{"formula": "SrCrMn2F8", "sg": "Cmmm", "xc": "DFT (LDA)", "remark": "not the ground state; doubtful: it includes the strain energy of another functional's geometry", "ΔEf [eV atom⁻¹]": -2.74}
{"formula": "Cd5S3SeTe", "sg": "Imm2", "xc": "DFT-HSE06", "ΔEf [eV atom⁻¹]": -0.72}
{"formula": "BaSbO3", "sg": "C2/m", "xc": "OFR2", "remark": "doubtful: it includes the strain energy of another functional's geometry", "ΔEf [eV atom⁻¹]": -2.12}
{"formula": "Sc4TaP3N2", "sg": "Imm2", "xc": "DFT-r2SCAN", "ΔEf [eV atom⁻¹]": -1.45}
{"formula": "ordered ZnS0.25Te0.75", "sg": "P-43m", "xc": "PET-OMat-S (machine-learned potential)", "ΔEf [eV atom⁻¹]": -0.52}
{"formula": "Pd12TeSeS2", "sg": "Imm2", "xc": "MACE-MPA-0 (machine-learned potential)", "remark": "doubtful: it relaxed to a cell whose proportions differ from the given one's by over 8%", "ΔEf [eV atom⁻¹]": -0.16}
{"formula": "ordered Mg0.2Cd0.8Se", "sg": "Cm", "xc": "DFT-r2SCAN", "ΔEf [eV atom⁻¹]": -0.90}
{"formula": "Cu2SnSiF12", "sg": "P-1", "xc": "DFT-PBEsol", "remark": "doubtful", "ΔEf [eV atom⁻¹]": -2.26}
{"formula": "Sc2ZrN3", "sg": "P-3m1", "xc": "DFT-HSE06", "remark": "doubtful: it includes the strain energy of another functional's geometry", "ΔEf [eV atom⁻¹]": -2.04}
{"formula": "Ni2Cu2Al3", "sg": "R3m", "xc": "DFT-PBEsol", "ΔEf [eV atom⁻¹]": -0.11}
{"formula": "LiAg3Bi4Zr2O8Se4", "sg": "C222", "xc": "DFT-r2SCAN", "ΔEf [eV atom⁻¹]": -1.57}
{"formula": "YBiV2O8", "sg": "I-4m2", "xc": "SOGGA", "remark": "doubtful: it includes the strain energy of another functional's geometry", "ΔEf [eV atom⁻¹]": -2.52}
{"formula": "Sc2Pt5Ge", "sg": "Pbam", "xc": "DFT (LDA)", "remark": "doubtful: it includes the strain energy of another functional's geometry", "ΔEf [eV atom⁻¹]": -0.98}
{"formula": "CsRbBrI", "sg": "P4/mmm", "xc": "DFT (LDA)", "remark": "doubtful: it includes the strain energy of another functional's geometry", "ΔEf [eV atom⁻¹]": -1.87}
{"formula": "Ag4Hg2Sn2SOTe6", "sg": "Cm", "xc": "DFT-PBEsol", "ΔEf [eV atom⁻¹]": -0.15}
{"formula": "VCr2Mn", "sg": "F-43m", "xc": "r2SCAN+rVV10", "remark": "doubtful", "ΔEf [eV atom⁻¹]": -0.10}
{"formula": "K2MnCl6", "sg": "Fm-3m", "xc": "r2SCAN+rVV10", "remark": "doubtful: it includes the strain energy of another functional's geometry", "ΔEf [eV atom⁻¹]": -1.79}
{"formula": "LiTiSi2O6 clinopyroxene", "sg": "C2/c", "xc": "DFT-HSE06", "ΔEf [eV atom⁻¹]": -2.90}
{"formula": "VPd5", "sg": "Cmmm", "xc": "DFT-PBEsol", "ΔEf [eV atom⁻¹]": -0.22}
{"formula": "In2GeTe", "sg": "I-42d", "xc": "PET-OMat-S+D3(BJ) (machine-learned potential)", "ΔEf [eV atom⁻¹]": -0.10}
{"formula": "TaMoN", "sg": "R3m", "xc": "DFT-r2SCAN", "ΔEf [eV atom⁻¹]": -0.56}
{"formula": "Ru2P3N", "sg": "Pm", "xc": "DFT-PBEsol", "ΔEf [eV atom⁻¹]": -0.33}
{"formula": "IrCo2Al4", "sg": "R-3m", "xc": "DFT-r2SCAN", "ΔEf [eV atom⁻¹]": -0.56}
{"formula": "CuGaTeS", "sg": "Cc", "xc": "WC", "remark": "doubtful: it includes the strain energy of another functional's geometry", "ΔEf [eV atom⁻¹]": -0.40}